DFT results

When H_i[0] in BiRu3O6 (R3, #146) (30-atom cell, from the pure elements) is calculated with r2SCAN+D3(BJ), the defect formation energy is 0.23 eV.
When Mo_Cu in Cu2HgSnTe4 (I-42m, #121) (1 in 8) is calculated with HSE06 hybrid DFT (remark: doubtful), the substitution energy is 2.95 eV.
When Si4CGe3 (I-42m, #121) is calculated with r2SCAN meta-GGA, the lattice constant a is 5.251 Å and the lattice constant c is 10.38 Å.
We ran r2SCAN meta-GGA on the (001) surface of CsKO (C2/m) (6.8 Å film) and found that its surface energy is 0.18 J/m2.
When a neutral Te vacancy (site 1 of 2) in Sc6Te3SeS2 (C2/m) (36-atom cell) is calculated with r2SCAN meta-GGA, the mean outward shift of the defect site's first shell of neighbours is -0.011 Å and the largest shift of a host atom is 0.052 Å.
We ran RPA@r2SCAN on Si2S3O (C2, #5) and found that its energy of mixing from SiS2 and SiO2 in the I-42d structure is 73.40 meV/atom.
When Sr8AuP5 (I-4) is calculated with optB88-vdW, the theoretical widest gap near the Fermi level is 1.072 eV and the theoretical gap between filled and empty levels is 1.072 eV.
When the (10-10) MgY3N surface (R-3c, #167) (7.9 Å film) is calculated with r2SCAN meta-GGA, the mean distance to the nearest neighbour is 2.425 Å, the distance between the film's outermost nuclei is 7.705 Å and the shortest distance between two atoms is 2.069 Å.
When the (10-11) ilmenite-type CaSnO3 surface (18.2 Å film) is calculated with GGA-PBEsol, the surface energy is 1.35 J/m2.
We ran r2SCAN meta-GGA on V_Sn[0] (8-fold site) in AgAu3Cu2Sn2 (Pm, #6) (32-atom cell, from the pure elements) (remark: doubtful: it includes the strain energy of another functional's geometry) and found that its defect formation energy is 0.58 eV.
When a two-dimensional structure of CdAt2 (R-3m, #166) (4 layers) is calculated with MGGAC, the mean electron mass is 0.39 m_e.
When Ca2TeCl2 (P-3m1, #164) is calculated with vdW-DF3-opt2, the theoretical band gap is 2.56 eV.
We ran r2SCAN+rVV10 on As_Se (6-fold site) in K2PbZrSe4 (P2/m, #10) (1 in 16) (remark: doubtful: it includes the strain energy of another functional's geometry) and found that its substitution energy is 1.94 eV.
When Ag_Cd in Cu2CdGeSe4 (Pc, #7) (1 in 4) is calculated with SOGGA (remark: doubtful: it includes the strain energy of another functional's geometry), the substitution energy is 0.90 eV.
We ran r2SCAN meta-GGA on Sn_Ni[0] (site 1 of 3) in Sr2Ni4SnSb3 (P-4m2, #115) (30-atom cell) and found that its density of states within about 0.4 eV of the Fermi level is 0.494 states/eV per atom.
When TiTaNi2AlSi3 (Pmm2, #25) is calculated with r2SCAN meta-GGA, the energy of formation is -0.37 eV/atom.
When V_Ag[0] (next to 2 Ag, 6 Ca and 1 Sr) in ordered Sr0.5Ca0.5Ag (Pmma, #51) (32-atom cell) is calculated with HISS, the density of states within about 0.4 eV of the Fermi level is 0.486 states/eV per atom.
When Nb_V[0] in NbV2 (Fd-3m, #227) (24-atom cell, Nb-rich) is calculated with PET-MAD-S 1.6 (machine-learned potential), the defect formation energy is 0.45 eV.
When Sr2RuH6 (Fm-3m, #225) is calculated with WC, the theoretical band gap is 2.17 eV.
When a thin (001)-oriented layer of HfSnO4 (about 10 Å thick (on the ordered crystal's own axes), with S for the outermost O) is calculated with rev-vdW-DF2, the electron affinity is 5.92 eV.
When Mn4Co5Cu3Al4 (P-43m, #215) is calculated with r2SCAN meta-GGA (remark: doubtful: it includes the strain energy of another functional's geometry), the energy of mixing from MnCo2Al and MnCu2Al in the Fm-3m structure is -2.805 meV/atom.
When the (10-10) AgCuNiSn surface (R-3m, #166) (5.0 Å film) is calculated with r2SCAN meta-GGA, the mean distance to the nearest neighbour is 2.510 Å, the distance between the film's outermost nuclei is 4.501 Å and the shortest distance between two atoms is 2.353 Å.
We ran mBEEF on GaBSi4P2 (I-4, #82) (remark: doubtful) and found that its mean electron mass is 0.33 m_e.
We ran HSE06 hybrid DFT on Zr substituting for Sr in SrPd4Ag (F-43m) (1 in 4) and found that its density of states within about 0.4 eV of the Fermi level is 0.520 states/eV per atom.